DFT results

1. rock salt zirconium(II) oxide (No. 225): DFT-r2SCAN ΔH_f -2.45 eV/atom